Simulation summary

LDA gives HfAu5Al in P4/mmm a heat of formation of -0.35 eV/atom.
TASK predicts that SiC in Cm, no. 8 has a density of electronic states g(E) within roughly 0.2 eV on either side of the Fermi level of 0.133 states/eV per atom.
LDA gives Na₃TeF in Pm3̄m, no. 221 (at 6 GPa) a lowest optical phonon frequency at Γ (imaginary shown as negative) of 141.1 cm^-1, an average ε∞ of 4.252, a directionally averaged long-wavelength refractive index of 2.062 and an optical birefringence (extraordinary minus ordinary) of 0.000.
PBEsol+DMFT gives TiVSiGe₃ in C2, no. 5 a largest long-lived d-shell local moment in the paramagnetic state of 0.231 μ_B, a max. d-shell μ_inst of 1.896 μ_B and a QP mass enhancement of 1.202.